Computed values

| Compound | Case | Functional | Remark | ω_harm [cm-1] |
|---|---|---|---|---|
| amorphous SiO2 with a surface OH density of 4.1 nm⁻² | band of the Si-O stretch of OH bonded to Si (mixed with the bend of OH bonded to Si; the lower in wavenumber of 2 such; one mode per cell) at the reacting site after the step O-H* + Si(nPr)Cl3 → O-Si(nPr)Cl2* + HCl, computational cell 1.5 nm² in area | rev-vdW-DF2 | such values missed their lab check in r2SCAN+rVV10; one small patch, and a learned potential made the glass; the product may have lower forms | 883 |